Simulation summary

formula	system	functional	remark	σn (direct multiphonon, 300 K, q = +1) [cm²]	σn (direct multiphonon, 150 K, q = +1) [cm²]	σn (direct multiphonon, 450 K, q = +1) [cm²]	electron trapping coefficient at 300 K via direct multiphonon emission, trap charge state +1 prior to capture [cm³/s]	thermal activation energy of σn near 300 K, electron capture at q = +1 [eV]
diamond cubic silicon	substitutional Au complexed with substitutional S, spin magnetic moments of 2 and 1 μB in charge states +1 and 0, respectively	HSE06 + one-dimensional multiphonon theory	the spin is unsure; from an extrapolated curve; other routes probably dominate; depends on where the coupling is taken; such values missed their lab check badly, and real capture can be far faster	3.7e-21	5.5e-24	1e-19	7.7e-14	0.23